DFT results

* NaGeSiN$_{3}$ (Cc): HSE06 calculated band-gap energy 3.41 eV
* Hg$_{12}$Zn$_{6}$MoO$_{17}$ (Cm): r2SCAN calculated band-gap energy 0.00 eV
* Cd$_{3}$O$_{2}$S (Cc), non-spin-polarized: r2SCAN calculated band-gap energy 0.42 eV
* HgZnBeTe$_{3}$ (C222$_{1}$): an optimally tuned hybrid with spin-orbit coupling calculated band-gap energy 1.93 eV
* zirconium chloride (ZrCl$_{4}$) (P2$_{1}$2$_{1}$2): r2SCAN+rVV10 calculated band-gap energy 3.58 eV
* CaNi2Zn3 (P6/mmm): r2SCAN calculated band-gap energy 0.00 eV
* In$_{3}$GaO$_{6}$ (Pnma): HSE06 calculated band-gap energy 2.80 eV
* Li$_{24}$BeZn$_{7}$P$_{4}$ (P3m1): r2SCAN calculated band-gap energy 0.00 eV
* Sc$_{3}$Ti$_{4}$WN$_{8}$ (I4/mmm): r2SCAN calculated band-gap energy 0.00 eV
* Na$_{2}$AgMoCl$_{6}$ (P$\bar{3}$1c): HSE06 calculated band-gap energy 3.66 eV
* Zn$_{2}$PCl (I$\bar{4}$2d): HSEsol calculated band-gap energy 2.82 eV
* CuP$_{15}$ (P2$_{1}$/m): HSE06 calculated band-gap energy 1.93 eV